Crystal; Space group; System; Functional; Mean outward shift of the defect site's first shell of neighbours [Å]; Largest shift of a host atom [Å]
tetragonal ordered Sn0.25Si0.75; P-4m2, #115; neutral Si monovacancy (next to 4 Si), 32-atom simulation cell; PBE; -0.361; 0.425
trigonal ScIn2Al3N6; P3m1, #156; neutral Al monovacancy (site 1 of 3), 36-atom simulation cell; PBEsol; 0.315; 0.417